Computed values

Formula	Symmetry	System	Functional	Remark	Specific surface energy [J/m2]
(100) beta-molybdenum monoboride surface	Cmcm	7.8 Å thick layer	DFT-HSE06	doubtful: it includes the strain energy of another functional's geometry	4.1
Ag2GaS3	Cc	(010) surface, 17.9 Å film	DFT-PBEsol	-	0.5
(100) AuZn5 surface	P21/m	7.7 Å thick layer	r2SCAN+SOC	doubtful: it includes the strain energy of another functional's geometry	1.1
Au2ZnAt4	I-42m	(101) surface, 5.7 Å film	DFT-r2SCAN	doubtful: it includes the strain energy of another functional's geometry	0.0
W2Mo3	I4/mmm	(110) surface, 6.7 Å film	DFT-r2SCAN	-	3.3
(10-10) Ba2Al surface	P-62m	15.2 Å thick layer	DFT-HSE06	doubtful: it includes the strain energy of another functional's geometry	0.4
ZrIrP	Pnma	(100) surface, 9.7 Å film	HISS	doubtful: it includes the strain energy of another functional's geometry	2.7
(110) BaHg2 surface	Imma	8.6 Å thick layer	DFT-r2SCAN	-	0.6
Cd3Hg2STe4	R3m	(11-20) surface, 4.5 Å film	DFT-r2SCAN	-	0.2
(010) TiNb2Mo3 surface	Cmm2	9.0 Å thick layer	DFT-HSE06	doubtful: it includes the strain energy of another functional's geometry	2.7
(11-20) Ba2SH2 surface	P-3m1	8.9 Å thick layer	DFT-PBEsol	-	0.5
(110) KIn2ClBr2 surface	I4/mmm	9.6 Å thick layer	DFT-PBEsol	-	0.1
CrTiSiN	R3m	(11-20) surface, 5.8 Å film	PET-OMat-S (machine-learned potential)	-	1.7
YIrBi	P-62m	(10-10) surface, 19.7 Å film	PET-OMat-S (machine-learned potential)	-	0.9
(001) YHfSb surface	P4/nmm	8.1 Å thick layer	DFT-HSE06	doubtful: it includes the strain energy of another functional's geometry	0.9
(110) TaW2Mo surface	F-43m	9.0 Å thick layer	HISS+SOC	doubtful: it includes the strain energy of another functional's geometry	3.7
(100) MgInAl surface	P4/nmm	6.2 Å thick layer	r2SCAN+rVV10	-	0.7
(001) UTcC2 surface	Pnma	5.5 Å thick layer	SevenNet-0 (machine-learned potential)	-	2.2
LaRu2AlO6	Pmn21	(010) surface, 11.1 Å film	DFT-HSE06	doubtful: it includes the strain energy of another functional's geometry	1.1
(010) Mo3Ag surface	Cmmm	6.5 Å thick layer	DFT-HSE06	doubtful: it includes the strain energy of another functional's geometry	2.3
(11-20) AgCu3Al2 surface	P3m1	4.1 Å thick layer	EAM (force field)	-	1.5
(110) Y2RuNi surface	Fm-3m	9.5 Å thick layer	SevenNet-0 (machine-learned potential)	-	1.0
(010) BeHgZnTe3 surface	Imm2	6.4 Å thick layer	DFT-r2SCAN	-	0.3
(110) Ta2Mo3 surface	P4/mmm	9.0 Å thick layer	DFT-HSE06	doubtful: it includes the strain energy of another functional's geometry	3.1
Ga2AlB2As5	R3m	(11-20) surface, 7.5 Å film	DFT-r2SCAN	-	0.6
(101) BaSr2Fe2O6 surface	I4/mmm	7.6 Å thick layer	DFT-PBEsol	not the ground state	0.7
(11-20) Sr4Te3 surface	R-3m	11.5 Å thick layer	DFT-PBEsol	-	0.6
CaRhSb2	P4/nmm	(100) surface, 8.6 Å film	DFT-HSE06	doubtful: it includes the strain energy of another functional's geometry	0.6
(110) MoPt5Cu4 surface	P4/mmm	7.8 Å thick layer	EAM (force field)	-	2.4
(010) ordered NbW0.5Mo1.5 surface	Cmmm	20.2 Å thick layer	vdW-DF3-opt2	doubtful: it includes the strain energy of another functional's geometry	3.1
La2Rh2Pd	P4/mbm	(100) surface, 11.0 Å film	DFT-r2SCAN	doubtful: the cells may differ in a second way, such as a distortion that only some of them made, so their differences needn't come from the stated change	1.1
Cs2HgF4	I4/mmm	(001) surface, 14.2 Å film	SevenNet-l3i5 (machine-learned potential)	-	0.1